Q: What does r2SCAN+U give for manganous sulfate (MnSO4) [F-43m]?
A: The log-log slope of magnetic moment versus volume is 0.04 and the bulk modulus of elasticity is 63.9 GPa.

Q: What does r2SCAN give for Ho2Fe17C3 [R-3m] (remark: 4f moments left out)?
A: The log-log slope of magnetic moment versus volume is 0.71 and the bulk modulus of elasticity is 155 GPa.